DFT results

crystal, case, theory, remark, result
amorphous Si3N4 with 4.3 NH2 and 4.3 NH per nm², "Hf atom (bonded to 4 N, and to N of the surface) of intact adsorbed Hf(NMe2)4, coverage 0.86 per nm²", r2SCAN+rVV10, "one small patch, and a learned potential made the glass; the surface is metastable, as it has a lower form; a bond of the surface opens", shortest bond length Hf-N 2.02 Å; longest bond length Hf-N 2.36 Å; bond length Hf-N (to the surface) 2.33 Å; height above the adsorbate-free surface's top heavy atom 1.5 Å
"silanol-terminated SiO2 (α-cristobalite, (101) face) with 4.9 single ≡Si–OH sites per nm²", "Hf atom (in C6H17HfN2O2; bonded to 2 N and 2 O, and to 2 O of the surface) of the adsorbed product of the step O-Hf(NEtMe)3* + H2O2 → O-Hf(NEtMe)2(OOH)* + HNEtMe (earlier: Hf(NEtMe)4 binds at O-H and loses NEtMe as HNEtMe), coverage 0.61 per nm²", r2SCAN+rVV10, the product may have lower forms, shortest bond length Hf-N 2.00 Å; longest bond length Hf-N 2.13 Å; shortest bond length Hf-O 2.05 Å; longest bond length Hf-O 2.24 Å; shortest bond length Hf-O (to the surface) 1.99 Å; longest bond length Hf-O (to the surface) 2.48 Å
hydroxylated m-ZrO2(-111) slab with 4.5 bridge-bonded OH per nm² of surface, "Hf atom (in C12H33HfN4; bonded to 4 N, and to 2 O of the surface) of reacted Hf(NEtMe)4 (turned into C12H33HfN4 (with H from the slab, on O and Zr)), coverage 0.75 per nm²", r2SCAN+rVV10, other products may be lower, shortest bond length Hf-N 2.09 Å; longest bond length Hf-N 2.47 Å; shortest bond length Hf-O (to the surface) 2.10 Å; longest bond length Hf-O (to the surface) 2.23 Å; height above the adsorbate-free surface's top heavy atom 1.6 Å
bare Ir(111), "Hf atom (bonded to 3 N and 5 C) of intact adsorbed HfCp(NMe2)3, coverage 0.98 per nm²", r2SCAN+rVV10, -, shortest bond length Hf-N 2.16 Å; longest bond length Hf-N 2.17 Å; shortest bond length Hf-C 2.63 Å; longest bond length Hf-C 2.67 Å; height above the adsorbate-free surface's top heavy atom 2.8 Å
bare Ge(100) slab with p(2×2) dimer buckling, "Hf atom (in C9H24HfN3; bonded to 3 N, and to 2 Ge of the surface) of the adsorbed product of the step Hf(NEtMe)4 → Hf(NEtMe)3* + NEtMe*, coverage 0.78 per nm²", r2SCAN+rVV10, the product may have lower forms, shortest bond length Hf-N 2.02 Å; longest bond length Hf-N 2.31 Å; shortest bond length Hf-Ge (to the surface) 2.66 Å; longest bond length Hf-Ge (to the surface) 2.88 Å; height above the adsorbate-free surface's top heavy atom 1.3 Å
non-crystalline InGaZnO4 carrying 6.9 OH per nm² of surface, "Hf atom (in C6H18HfN3; bonded to 3 N, and to 2 O of the surface) of the adsorbed product of the step O-H* + Hf(NMe2)4 → O-Hf(NMe2)3* + HNMe2, coverage 0.86 per nm²", r2SCAN+rVV10, "one small patch, and a learned potential made the glass; the surface is metastable, as it has a lower form; the product may have lower forms", shortest bond length Hf-N 2.05 Å; longest bond length Hf-N 2.28 Å; shortest bond length Hf-O (to the surface) 1.91 Å; longest bond length Hf-O (to the surface) 2.21 Å; height above the adsorbate-free surface's top heavy atom 0.6 Å
bare TiN(100), "Hf atom (in C6H18HfN3; bonded to 3 N, and to N of the surface) of the adsorbed product of the step Hf(NMe2)4 → Hf(NMe2)3* + NMe2*, coverage 0.86 per nm²", r2SCAN+rVV10, the program warned about the relaxation's electronic state; the product may have lower forms, shortest bond length Hf-N 2.03 Å; longest bond length Hf-N 2.12 Å; bond length Hf-N (to the surface) 2.06 Å; height above the adsorbate-free surface's top heavy atom 2.2 Å
"fluorinated monoclinic HfO2(-111), with 18.3 F per nm²", "Hf atom (bonded to 4 N, and to 2 F of the surface) of intact adsorbed Hf(NMe2)4, coverage 0.76 per nm²", r2SCAN+rVV10, "the surface is metastable, as it has a lower form; a bond of the surface opens", shortest bond length Hf-N 1.99 Å; longest bond length Hf-N 2.35 Å; shortest bond length Hf-F (to the surface) 2.15 Å; longest bond length Hf-F (to the surface) 2.49 Å; height above the adsorbate-free surface's top heavy atom 1.6 Å
clean (110) surface of tungsten, "Hf atom (in C8H23HfN4; bonded to 4 N) of reacted Hf(NMe2)4 (split into C8H23HfN4 (on W) and H (on W)), coverage 0.88 per nm²", r2SCAN+rVV10, other products may be lower, shortest bond length Hf-N 2.08 Å; longest bond length Hf-N 2.16 Å; height above the adsorbate-free surface's top heavy atom 2.6 Å
"Si(100)-(2×1), with one NH2 and one H on each dimer, and every NH2 on the same side of the row", "Hf atom (in C9H24HfN3; bonded to 3 N, and to 2 N of the surface) of the adsorbed product of the step N-H* + Hf(NEtMe)4 → N-Hf(NEtMe)3* + HNEtMe, coverage 0.85 per nm²", r2SCAN+rVV10, the product may have lower forms, shortest bond length Hf-N 2.04 Å; longest bond length Hf-N 2.07 Å; shortest bond length Hf-N (to the surface) 2.12 Å; longest bond length Hf-N (to the surface) 2.50 Å; height above the adsorbate-free surface's top heavy atom 1.5 Å
"AlN(10-10), with one OH on each top Al and one H on each top N", "Hf atom (in C6H18HfN3; bonded to 3 N, and to 2 O of the surface) of the adsorbed product of the step O-H* + Hf(NMe2)4 → O-Hf(NMe2)3* + HNMe2, coverage 1.08 per nm²", r2SCAN+rVV10, "the surface is metastable, as it has a lower form; the product may have lower forms", shortest bond length Hf-N 2.05 Å; longest bond length Hf-N 2.08 Å; shortest bond length Hf-O (to the surface) 1.98 Å; longest bond length Hf-O (to the surface) 2.36 Å; height above the adsorbate-free surface's top heavy atom 1.6 Å
hydroxylated α-Al2O3(0001) surface with 15.3 bridging OH groups per nm², "Hf atom (in C6H16HfN2; bonded to 2 N, and to 3 O of the surface) of the adsorbed product of the step O-H* + O-Hf(NEtMe)3* → (O)2Hf(NEtMe)2* + HNEtMe (earlier: Hf(NEtMe)4 binds at O-H and loses NEtMe as HNEtMe), coverage 0.73 per nm²", r2SCAN+rVV10, the product may have lower forms, shortest bond length Hf-N 2.11 Å; longest bond length Hf-N 2.13 Å; shortest bond length Hf-O (to the surface) 1.92 Å; longest bond length Hf-O (to the surface) 2.29 Å; height above the adsorbate-free surface's top heavy atom 1.1 Å
"Ru(0001), with a quarter layer of O in hcp hollows (2×2)", "Hf atom (bonded to 3 N and 5 C, and to O of the surface) of intact adsorbed HfCp(NMe2)3, coverage 0.99 per nm²", r2SCAN+rVV10, -, shortest bond length Hf-N 2.08 Å; longest bond length Hf-N 2.36 Å; shortest bond length Hf-C 2.51 Å; longest bond length Hf-C 2.57 Å; bond length Hf-O (to the surface) 2.16 Å; height above the adsorbate-free surface's top heavy atom 2.1 Å
"bare, unpassivated (001) surface of the C54 polymorph of TiSi2", "Hf atom (bonded to 3 N and 2 C, and to 2 Si of the surface) of intact adsorbed HfCp(NMe2)3, coverage 0.64 per nm²", r2SCAN+rVV10, "the thin slab distorts; the surface is metastable, as it has a lower form; partly dissociated, with a bond stretched by over 18%", shortest bond length Hf-N 2.10 Å; longest bond length Hf-N 2.30 Å; shortest bond length Hf-C 2.54 Å; longest bond length Hf-C 2.58 Å; shortest bond length Hf-Si (to the surface) 2.78 Å; longest bond length Hf-Si (to the surface) 2.95 Å
Mo(110) slab with a p(2×1) array of O adatoms in threefold-coordinated hollows (½ monolayer), "Hf atom (bonded to 4 N, and to 2 O of the surface) of intact adsorbed Hf(NMe2)4, coverage 0.89 per nm²", r2SCAN+rVV10, "partly dissociated, with a bond stretched by over 18%; at best metastable, as a reacted form is lower", shortest bond length Hf-N 2.05 Å; longest bond length Hf-N 2.45 Å; shortest bond length Hf-O (to the surface) 2.18 Å; longest bond length Hf-O (to the surface) 2.24 Å; height above the adsorbate-free surface's top heavy atom 1.8 Å